Crystal  Case  Functional  Remark  net Rh deposition per ALD cycle at 100 °C [atoms/nm²]
thermal-mode ALD Rh on Rh(111) (precursor: Rh(2,4-pentanedionate)(CO)₂, co-reactant: HCOOH)  doses: 10 Pa for 2 s then 100 Pa for 10 s, with 5 s purges, acac: acetylacetonate  a mean-field microkinetic model on rev-vdW-DF2 (worse than guessing on published processes)  this model missed its lab check; the model has no sink for the precursor's carbon, so any that stays limits growth; saturation is unsure, as dense layers rebuild the surface; no growth of Rh, with solid C favoured; that may be false, as this functional puts deposition too far uphill; not yet steady  0.0071